Calculated properties

crystal	symmetry	theory	magnetization [T]	spin polarization at EF [%]
YZrAu	P21/m	r2SCAN	0.056	6